Calculated properties

Calculations on ordered Cd0.25Zn0.75Se0.5Te0.5 (space group Pm, no. 6) with BLYP+D3 (remark: doubtful: it includes the strain energy of another functional's geometry) yield a formation energy of -0.56 eV/atom.
Calculations on Pb3SeTe2 (space group C2/c, no. 15) with MACE-MPA-0 (machine-learned potential) yield a formation energy of -0.47 eV/atom.